First-principles data

compound  symmetry  system  method  remark  result
bare Ge(100), with buckled dimers (p(2×2))  -  C atom (bonded to H and 2 C, and to Ge of the surface) of intact adsorbed MgCp2, coverage 0.78 per nm²  r²SCAN on r²SCAN+rVV10 geometries  partly dissociated, with a bond stretched by over 18%  ground-state Bader charge of C -0.24 e; Bader atomic charge q(C) in the core-hole final state, hole charge counted -1.25 e; number of electrons gained by the adsorbate on core-hole formation from Bader analysis, which overestimates the charge transfer 0.39
clean Ta(110)  -  C atom (in C2H5Al; bonded to 3 H and Al) of reacted AlMe2Cl (split into C2H5Al (on Ta), H (on Ta) and Cl (on Ta)), adsorption density 0.81 nm⁻²  r²SCAN on r²SCAN+rVV10 geometries  other products may be lower; a charge-transfer final state, so the main line may lie higher  Bader atomic charge q(C) in the core-hole final state, hole charge counted -1.38 e; number of electrons gained by the adsorbate on core-hole formation from Bader analysis, which overestimates the charge transfer 0.76
β-Si3N4(0001) with 6.0 NH2 and 6.0 NH per nm²  -  C atom (in C12H29N3Ta; bonded to 2 H, N and C; one of 4 alike) of the adsorbed product of the step N-H* + Ta(NtBu)(NEt2)3 → N-Ta(NtBu)(NEt2)2* + HNEt2, coverage 0.67 per nm²  r²SCAN on r²SCAN+rVV10 geometries  the product may have lower forms  ground-state Bader charge of C 0.42 e; Bader atomic charge q(C) in the core-hole final state, hole charge counted -0.74 e; number of electrons gained by the adsorbate on core-hole formation from Bader analysis, which overestimates the charge transfer 0.11; spread of the C 1s initial-state shifts across like atoms (highest minus lowest) 0.24 eV
HfO$_{2}$(001) (monoclinic, fluorinated, bridging F: 7.6 nm⁻²)  -  C atom (bonded to 3 H and Si; one of 3 alike) of intact adsorbed SiMe3(NMe2), adsorption density 0.95 nm⁻²  r²SCAN on r²SCAN+rVV10 geometries  one of several forms of this termination; the surface is metastable, as it has a lower form  ground-state Bader charge of C -0.76 e; Bader atomic charge q(C) in the core-hole final state, hole charge counted -1.40 e; number of electrons gained by the adsorbate on core-hole formation from Bader analysis, which overestimates the charge transfer 0.07; spread of the C 1s initial-state shifts across like atoms (highest minus lowest) 0.18 eV
bare (101) surface of anatase TiO$_{2}$  -  C atom (bonded to O, and to Ti of the surface) of intact adsorbed CO, adsorption density 0.86 nm⁻²  r²SCAN on r²SCAN+rVV10 geometries  less sure, as electrons probably drifted into a level that the hole pulls down  Bader atomic charge q(C) in the core-hole final state, hole charge counted 0.81 e; number of electrons gained by the adsorbate on core-hole formation from Bader analysis, which overestimates the charge transfer 0.59
bare β-Ga2O3(010)  -  C atom (in C4H10AlO; bonded to 3 H and C; 2.6 Å above the adsorbate-free surface's top heavy atom) of reacted AlMe2(OiPr) (split into C4H10AlO (on Ga and O) and CH3 (on Ga)), coverage 0.73 per nm²  r²SCAN on r²SCAN+rVV10 geometries  the surface is metastable, as it has a lower form; other products may be lower  ground-state Bader charge of C -0.04 e; Bader atomic charge q(C) in the core-hole final state, hole charge counted -1.11 e; number of electrons gained by the adsorbate on core-hole formation from Bader analysis, which overestimates the charge transfer 0.15
amorphous Al$_{2}$O$_{3}$ bearing 7.2 fluorine atoms per square nanometer  -  C atom (bonded to 2 O) of intact adsorbed CO2, adsorption density 0.90 nm⁻²  r²SCAN on r²SCAN+rVV10 geometries  one small patch, and a learned potential made the glass; the surface is metastable, as it has a lower form  ground-state Bader charge of C 2.25 e
N1 Ti1  Fm$\bar{3}$m  one C atom captured by the N monovacancy, C at a site neighboring 6 Ti  r2SCAN  -  q$_{Bader}$(C) -1.94 e; C Bader volume 11.8 Å^3
silanol-terminated SiO$_{2}$ (α-cristobalite, (101) face) with 4.9 single ≡Si–OH sites per nm²  -  C atom (in a molecule with no bond to the surface; bonded to 3 H and O; one of 3 alike) of intact adsorbed SiMe(OMe)3, adsorption density 0.61 nm⁻²  r²SCAN on r²SCAN+rVV10 geometries  -  ground-state Bader charge of C 0.46 e; Bader atomic charge q(C) in the core-hole final state, hole charge counted -0.56 e; number of electrons gained by the adsorbate on core-hole formation from Bader analysis, which overestimates the charge transfer 0.06; spread of the C 1s initial-state shifts across like atoms (highest minus lowest) 0.12 eV
bare cubic TaN(100), distorted  -  C atom (bonded to 3 H and C; one of 2 alike) of intact adsorbed acetone, coverage 0.65 per nm²  r²SCAN on r²SCAN+rVV10 geometries  the thin slab distorts; the surface is metastable, as it has a lower form  ground-state Bader charge of C -0.07 e; Bader atomic charge q(C) in the core-hole final state, hole charge counted -1.12 e; number of electrons gained by the adsorbate on core-hole formation from Bader analysis, which overestimates the charge transfer 0.43; spread of the C 1s initial-state shifts across like atoms (highest minus lowest) 0.08 eV
clean Cu(111)  -  C atom (bonded to 3 H and C; one of 12 alike) of intact adsorbed Hf(OtBu)4, adsorption density 0.67 nm⁻²  r²SCAN on r²SCAN+rVV10 geometries  -  ground-state Bader charge of C -0.02 e; spread of the C 1s initial-state shifts across like atoms (highest minus lowest) 0.24 eV
bare monoclinic ZrO2(-111)  -  C atom (bonded to 2 C and F, and to Zr of the surface) of intact adsorbed hexafluorobutadiene, coverage 0.75 per nm²  r²SCAN on r²SCAN+rVV10 geometries  at best metastable, as a reacted form is lower  ground-state Bader charge of C 0.29 e; Bader atomic charge q(C) in the core-hole final state, hole charge counted -0.56 e; number of electrons gained by the adsorbate on core-hole formation from Bader analysis, which overestimates the charge transfer 0.31
adsorbate-free Si(111) (2×2) surface with adatoms and rest atoms  -  C atom (bonded to 2 H, O and C) of intact adsorbed EtOH, adsorption density 0.65 nm⁻²  r²SCAN on r²SCAN+rVV10 geometries  the real surface's full reconstruction is left out  ground-state Bader charge of C 0.42 e
pristine NiSi(010) in the Pnma setting with b as the smallest lattice parameter  -  C atom (bonded to 2 H, N and C; C-N 1.49 Å, C-C 1.52 Å; one of 2 alike) of intact adsorbed SiH2(NEt2)2, adsorption density 0.44 nm⁻²  r²SCAN on r²SCAN+rVV10 geometries  the thin slab distorts; the surface is metastable, as it has a lower form  ground-state Bader charge of C 0.27 e; Bader atomic charge q(C) in the core-hole final state, hole charge counted -0.77 e; number of electrons gained by the adsorbate on core-hole formation from Bader analysis, which overestimates the charge transfer 0.44; spread of the C 1s initial-state shifts across like atoms (highest minus lowest) 0.12 eV